DFT results

* 14H-silicon carbide, (10-11)-oriented surface, terminated by SiC (out of Si3C3), with Si, C (out of SiC), Si (out of SiC), C, Si2C2 (out of Si3C3), Si, SiC, C, Si, C, SiC2 (out of Si2C2) and Si3C3 beneath, from the bulk band edges: HSE06 hybrid DFT electron affinity 3.30 eV; vs experiment: SiC (4H, P63mc): electron affinity = 3.1 eV
* defect chalcopyrite zinc gallium selenide (space group I-4, no. 82), (1 0 0)-oriented surface, terminated by a half-occupied layer of Se, with ZnGa2 beneath, from the bulk band edges: r2SCAN meta-GGA electron affinity 4.63 eV